Simulation summary

We ran r²SCAN+rVV10 on rhombohedral W6Fe7 (R-3m) and found that its ΔE_f is 0.12 eV/atom.
We ran DFT (r2SCAN) on orthorhombic Sr2Lu2O5 (Pbam) and found that its calculated E_g^dir is 3.69 eV.
We ran DFT (r2SCAN) on hexagonal EuTiCr3As5 (P63mc) and found that its calculated density is 6.48 g/cc, its energy above the convex hull of competing phases is 25 meV/atom, its atomisation energy per atom is 3.88 eV/atom and its N(E_F) is 0.49 per eV per atom.
When orthorhombic ZrSn2O6 (Pbcn) is calculated with r²SCAN+rVV10, the ΔE_f is -2.53 eV/atom.
When monoclinic Lu3CuO5 (P21/c) is calculated with DFT (r2SCAN), the ΔE_f is -3.21 eV/atom.
Experimentally, YVO4 (I41/amd) has a density of 4.22 g/cm³ (298 K). When YVO4 (I41/amd) is calculated with DFT (r2SCAN), the calculated density is 4.24 g/cc, the energy above the convex hull of competing phases is -200 meV/atom and the atomisation energy per atom is 6.65 eV/atom.
We ran DFT (r2SCAN) on cubic LiMnPtSn (F-43m) and found that its calculated density is 9.79 g/cc, its energy above the convex hull of competing phases is -42 meV/atom, its atomisation energy per atom is 4.06 eV/atom and its N(E_F) is 0.24 per eV per atom.
We ran DFT (r2SCAN) on monoclinic W6Ge (C2/m) and found that its net magnetization is 0.00 Bohr magnetons per atom.
We ran DFT (r2SCAN) on orthorhombic CoAgSnGe2 (Pmmn) and found that its ΔE_f is 0.05 eV/atom.
We ran DFT-PBEsol on the (010) surface of SrCeBiAuO6 (Pm) and found that its specific surface energy is 0.97 J/m2.
We ran r²SCAN+rVV10 on trigonal W2S5 (P3m1) and found that its ΔE_f is -0.76 eV/atom.
When a tetragonal Ag2HgMoS4(1 0 1) slab (I-42m) is calculated with DFT (r2SCAN), the vacuum work function is 5.91 eV.